{"formula": "low-cristobalite SiO2(101) with 4.9 single silanol groups per square nanometre", "case": "reaction O-GaMe2* + H2O + H2O → O-GaMe(OH)* + CH4 + H2O (co-reactant's ligand exchange; following O-H* + GaMe3 → O-GaMe2* + CH4; the grafted Ga is bonded to one O and one OH of the surface), surface cell area 1.63 nm²", "xc": "HSE06-D3(BJ)//r2SCAN+rVV10", "remark": "not checked against measurements", "binding energy of both co-adsorbed molecules before reaction, negative if bound [eV]": -1.56, "energy of reaction between isolated reactants and isolated products [eV]": -1.08, "ΔE_rxn from the separated reactants to the adsorbed products, prior to desorption [eV]": -2.12, "total E_des of the two product gases [eV]": 1.04}